Computed values

Crystal; Symmetry; Functional; Result
NbFeIrAl; F-43m, #216; r2SCAN; largest magnetic moment from the spin density integrated over an atomic sphere 2.12 Bohr magnetons
BaFe8As4; I4/m, #87; r2SCAN; "largest magnetic moment from the spin density integrated over an atomic sphere 2.86 Bohr magnetons; energy of the lowest competing magnetic order relative to the lowest altermagnetic order -113 meV per magnetic atom"
Nb2Mn3Fe; P63/mmc, #194; r2SCAN; "largest magnetic moment from the spin density integrated over an atomic sphere 2.44 Bohr magnetons; energy of the lowest competing magnetic order relative to the lowest altermagnetic order -52 meV per magnetic atom"
K2Fe2O(C2O4)2Cl2·4H2O; Fdd2; r²SCAN+U+rVV10; "largest magnetic moment from the spin density integrated over an atomic sphere 3.75 Bohr magnetons; average spin splitting in the highest 1 eV of occupied states 0.008 eV; splitting between spin-up and spin-down bands averaged over the bottom 1 eV of empty states 0.004 eV; energy of the lowest competing magnetic order relative to the lowest altermagnetic order 4.2 meV per magnetic atom"
TiPtZn; P63/mmc, #194; r2SCAN; largest magnetic moment from the spin density integrated over an atomic sphere 0.39 Bohr magnetons
SrLaMg2Co; P4/mmm, #123; r2SCAN; largest magnetic moment from the spin density integrated over an atomic sphere 0.81 Bohr magnetons
RbPu(SO4)2; P2/c, #13; r²SCAN+U; largest magnetic moment from the spin density integrated over an atomic sphere 4.49 Bohr magnetons
ZrCrB; P4/nmm, #129; r2SCAN; largest magnetic moment from the spin density integrated over an atomic sphere 0.24 Bohr magnetons